Calculated properties

Compound & System & Method & Remark & Result \\
\hline
bare Mo(110) facet & reaction MoF6 → MoF5* + F* (dissociative adsorption), lateral cell area of 1.12 nm² & r2SCAN+rVV10 & not checked against measurements; a structure isn't fully relaxed; other bonds change too & E_rxn (product vs. separated reactants) -5.63 eV \\
CO2* → CO* + O* on Ru(0001) precovered with 11.8 O/nm² & lateral cell area: 1.02 nm² & RPBE//rev-vdW-DF2 & not checked against measurements & reaction energy for separately adsorbed reactants and products 0.39 eV \\